crystal & case & theory & remark & distance from Zn to Ge (the 4 nearest Ge) [Å] & distance from Zn to Ge (the 5th to 10th nearest Ge) [Å] \\
\hline
germanium (Ge) & Zn$_{i}$, charge-neutral & DFT-PBEsol & from a small supercell, whose images affect the defect strongly & 2.58 & 2.88 \\